Computed values

Crystal	Space group	System	Method	Remark	Result
Ba2Mg3In4Al	P-4m2	substitutional lead on the indium site (site 3 of 3), site fraction 1/16	optPBE-vdW	-	density of electronic states g(E) within roughly 0.4 eV on either side of the Fermi level 0.439 states/eV per atom
FeAl	Imma	neutral iron-on-aluminum antisite defect, simulation box of 36 atoms	r²SCAN	-	density of electronic states g(E) within roughly 0.4 eV on either side of the Fermi level 0.599 states/eV per atom; spin polarization ratio near the Fermi energy -49.65 %; total spin magnetic moment of the cell 41.06 μB; highest spin magnetic moment among all atomic sites 2.695 μB
MnRh3Ga2	P-3m1	neutral missing gallium atom, simulation box of 36 atoms	BEEF-vdW	-	density of electronic states g(E) within roughly 0.4 eV on either side of the Fermi level 0.490 states/eV per atom; spin polarization ratio near the Fermi energy 40.46 %; total spin magnetic moment of the cell 25.71 μB; highest spin magnetic moment among all atomic sites 3.592 μB
SrPtAuIn	R3m	neutral platinum-on-indium antisite defect, simulation box of 32 atoms	PBEsol	-	density of electronic states g(E) within roughly 0.4 eV on either side of the Fermi level 0.393 states/eV per atom
CaHf5Al2N2	P-1	dopants on mutually distant sites	PBEsol	-	density of electronic states g(E) within roughly 0.4 eV on either side of the Fermi level 0.582 states/eV per atom; energy change ΔE on forming the pair from isolated defects 0.105 eV
Ba4Cu3O6Se	Im-3m	neutral missing oxygen atom, simulation box of 28 atoms	HISS+SOC	-	density of electronic states g(E) within roughly 0.4 eV on either side of the Fermi level 0.174 states/eV per atom
Li	Im-3m	-	mBEEF	-	density of electronic states g(E) within roughly 0.4 eV on either side of the Fermi level 0.439 states/eV per atom
Mg2Y3Au3In	Cm	substitutional palladium on the gold site (next to 2 In, 4 Mg and 3 Y), site fraction 1/9	HSE06	-	density of electronic states g(E) within roughly 0.4 eV on either side of the Fermi level 0.570 states/eV per atom
Hf3Zr4N7	R3	neutral Zr vacancy (site 2 of 2), 28-atom cell	mBEEF	-	density of electronic states g(E) within roughly 0.4 eV on either side of the Fermi level 0.236 states/eV per atom
ordered TiTa0.5Nb0.5Al5Hg	Pmm2	closely spaced dopants	r2SCAN+rVV10	-	density of electronic states g(E) within roughly 0.4 eV on either side of the Fermi level 0.463 states/eV per atom
Hf2Zr2MoC5	R3m	neutral missing carbon atom (site 4 of 5), simulation box of 30 atoms	r2SCAN+D3(BJ)-ATM	-	density of electronic states g(E) within roughly 0.4 eV on either side of the Fermi level 0.222 states/eV per atom
Ca3MgIn12	P4/mmm	-	r²SCAN	doubtful	density of electronic states g(E) within roughly 0.4 eV on either side of the Fermi level 0.448 states/eV per atom